crystal; space group; theory; resistivity times mean free path along worst axis [×10⁻¹⁶ Ω m²]
Y2PdGe6; Amm2; r2SCAN; 55.0
ZrPt3Al2; P63/mmc; r2SCAN; 21.4
Au2SnBi; R-3m; r2SCAN; 10.4
TiNiP; Pnma, no. 62; r2SCAN; 28.7
Ba3Pd2Bi4; C2/m, no. 12; r2SCAN+rVV10; 317
HfTiNi; Cmcm, no. 63; r2SCAN; 13.5
Sc6Pt5Al; P2/m, no. 10; r2SCAN; 14.2
DyPt2In; P63/mmc, no. 194; r2SCAN; 16.3
Sc2Ir5SiB2; P4/mbm, no. 127; r2SCAN; 68.0
Sr2CaPd2Pt7; R-3m, no. 166; r2SCAN; 56.2
Ti3NbPd; C2/m, no. 12; r2SCAN; 23.0
La3Au3Zn8; C2/m; r2SCAN; 32.1